Simulation summary

According to DFT (r2SCAN), InSe [I4/mmm] (-1% biaxial strain in the (110) plane) has an average DOS within approximately ±0.2 eV of the Fermi level of 0.051 states/eV per atom, a ΔE vs. the undeformed cell of 2.318 meV per atom and a ⟨σ<sub>∥</sub>⟩ (tension positive) of -1.489 GPa.